Q: What does r²SCAN give for cubic intermetallic VW2Cr (space group Fm-3m)?
A: The imaginary part of the interband dielectric function at 3 eV is 23 and the imaginary part of the interband dielectric function at 5 eV is 24.

Q: What does r²SCAN give for hexagonal calcium zinc germanide (CaZnGe) (space group P63/mmc)?
A: The resistivity × MFP, worst axis is 147 ×10⁻¹⁶ Ω m².

Task: estimate the r²SCAN result for monoclinic Rb2Ga2O(BO3)2 (space group P21/c).
Answer: avg. Bader vol. (Rb) 26.5 Å^3, avg. Bader vol. (Ga) 8.8 Å^3, avg. Bader vol. (B) 1.7 Å^3 and avg. Bader vol. (O) 17.4 Å^3

Q: What does r²SCAN give for tetragonal barium iridium hydride (Ba2IrH5) (space group I4mm)?
A: The theoretical E_g (direct) is 0.46 eV and the theoretical electronic band gap E_g with SOC included is 0.45 eV.

Task: estimate the r²SCAN result for rhombohedral barium nickel boride (Ba3Ni7B2) (space group R-3m).
Answer: spectral reflectance R(λ) at 450 nm 50 %, spectral reflectance R(λ) at 550 nm 51 %, spectral reflectance R(λ) at 633 nm 51 % and spectral reflectance R(λ) at 650 nm 51 %

Q: What does r²SCAN give for TaVRu (space group I4mm)?
A: The log-log slope of magnetic moment versus volume is 7.36 and the bulk modulus (K) is 240 GPa.

Q: What does r²SCAN give for GdIrCu (space group Imma)?
A: The 5d-projected electron count per Gd site in the occupied bands is 2.3, the barycentre of the filled part of the Gd 5d band referenced to the Fermi energy is -2.92 eV, the 4f-projected electron count per Gd site in the occupied bands is 7.1, the barycentre of the filled part of the Gd 4f band referenced to the Fermi energy is -5.11 eV, the 5d-projected electron count per Ir site in the occupied bands is 8.1 and the barycentre of the filled part of the Ir 5d band referenced to the Fermi energy is -2.71 eV.

Task: estimate the r²SCAN result for RbCu3F6 (space group C2).
Answer: atomic volume 14.3 Å³ per atom

Q: What does r²SCAN give for rhombohedral intermetallic Y2Mn5Co12 (space group R-3m)?
A: The Y magnetic moment is -0.28 Bohr magnetons.

Q: What does r²SCAN give for tetragonal intermetallic NiPdIn4 (space group I4/mcm)?
A: The Pd NQCC (absolute value) is 49.4 MHz, the highest pure quadrupole resonance frequency of palladium is 14.8 MHz, the V_zz(In) is 13.7 ×10²¹ V/m², the indium electric field gradient (EFG) asymmetry parameter is 0.82, the In NQCC (absolute value) is 255 MHz and the highest pure quadrupole resonance frequency of indium is 40.1 MHz.

Q: What does r²SCAN give for Y4Zn2InAl (space group R-3m)?
A: The Y 4d contribution to N(E_F) in states per eV per Y atom is 0.92, the Zn 3d contribution to N(E_F) in states per eV per Zn atom is 0.012, the In 5s contribution to N(E_F) in states per eV per In atom is 0.022, the In 5p contribution to N(E_F) in states per eV per In atom is 0.083 and the Al 3p contribution to N(E_F) in states per eV per Al atom is 0.082.

Q: What does HSE06 give for monoclinic P4S6 (space group P21/m)?
A: The theoretical band gap is 2.87 eV.